* orthorhombic MoMn$_2$O$_6$ (space group Pbcn): r2SCAN meta-GGA crystal density 5.37 g/cc, signed distance to the hull of all other phases (positive above) 55 meV per atom, cohesive energy (E$_{coh}$) 5.29 eV atom⁻¹, DOS at E$_F$ 0.18 per eV per atom